At the r²SCAN level, La₄Te₃SeS₃ [C2] shows a formation enthalpy of -2.10 eV per atom.
At the r²SCAN level, Cu₂PdHf₂ [I4/mmm] shows a formation enthalpy of -0.28 eV per atom.
According to LDA, LaCu2Ga3 [P6/mmm] has a formation enthalpy of -0.46 eV per atom.
At the r²SCAN level, Ti6Ga2As [P-62m] shows a formation enthalpy of -0.63 eV per atom.
According to r²SCAN, Al₂Ga₄InSb₇ [R3m] has a formation enthalpy of -0.23 eV per atom.
According to optB86b-vdW, Ca₄Na₄As₃P [P4̄3m] has a formation enthalpy of -0.88 eV per atom.
At the r²SCAN level, MgHg3Te4 [P-43m] shows a formation enthalpy of -0.40 eV per atom.
According to GGA-PBEsol, LiKI₂ [Cmcm] has a formation enthalpy of -1.49 eV per atom.
According to PET-OMat-S+D3(BJ) (machine-learned potential), ZnMg₅S₂Te₄ [Cm] has a formation enthalpy of -0.91 eV per atom.
At the GGA-PBEsol level, ScInTe3 [P21/m] shows a formation enthalpy of -0.73 eV per atom.
At the LDA level, ZnNi₂La₂ [Immm] (remark: doubtful: it includes the strain energy of another functional's geometry) shows a formation enthalpy of -0.32 eV per atom.
At the GGA-PBEsol level, ZrSb₂ [P4/nmm] shows a formation enthalpy of -0.56 eV per atom.